{"compound": "Cd4STeSe2", "space_group": "Pc, monoclinic", "method": "SevenNet-l3i5 (machine-learned potential)", "formation energy from the elements [eV per atom]": -0.58}
{"compound": "Zr2HfTi", "space_group": "P4/mmm, tetragonal", "system": "using the ScHfZr2 cell parameters", "method": "mBEEF", "density of states within about 0.2 eV of the Fermi energy [states/eV per atom]": 1.664, "avg. Fermi velocity v_F [10⁵ m/s]": 3.497}
{"compound": "InAl2NP2", "space_group": "Imm2", "method": "PBEsol", "remark": "without LO-TO splitting", "ω_max(Γ) [cm^-1]": 708}
{"compound": "Al2BNP2", "space_group": "Cm, monoclinic", "method": "PET-MAD-S 1.6 (machine-learned potential)", "lowest ω_opt(Γ) (< 0 if imaginary) [cm^-1]": 201.0}
{"compound": "antifluorite Mg2C", "system": "biaxial ε_∥ = +0.75%, (110) plane", "method": "r2SCAN+D4", "E(ε) − E(0) [meV/atom]": 1.083, "mean in-plane normal stress in the tension-positive convention [GPa]": 1.726}
{"compound": "MoP", "space_group": "P63/mmc, hexagonal", "method": "MS2", "formation energy from the elements [eV per atom]": -0.54}
{"compound": "Al2In6O", "space_group": "Fm-3m, cubic", "method": "TM", "V/N [A^3/atom]": 21.6}
{"compound": "LaAu4Sb", "space_group": "F-43m", "method": "r2SCAN", "compression modulus [GPa]": 107}